Calculated properties

formula & symmetry & case & functional & remark & result \\
\hline
wurtzite GaN & P63mc & Fe on Ga's site next to O on N's site, charge 0, spin 2, about Cs symmetry, nucleus: Ga with 4 N at 1.91 to 1.96 Å, 3.2 Å from the atom with the most spin, mean of 2 alike & hybrid DFT (HSE06) & - & C_Q(⁶⁹Ga) -9.56 MHz; nuclear quadrupole coupling asymmetry η 0.55; Voronoi atomic spin population ρ 0.008 electrons; integrated s spin density inside the atomic PAW sphere 0.002 electrons; N_p↑ − N_p↓ in the atom's PAW sphere 0.003 electrons; d-projected spin magnetization within the atom's PAW sphere 0.003 electrons \\
monoclinic Ga2O3 & - & interstitial C atom (C_i), charge +1, spin 1/2, about C1 symmetry, nucleus: Ga with 6 O at 1.93 to 2.08 Å, 3.2 Å from the atom with the most spin & PBEsol on HSE06 geometries & this charge is never the stable one & C_Q(⁶⁹Ga) 18.7 MHz; Voronoi atomic spin population ρ 0.017 electrons \\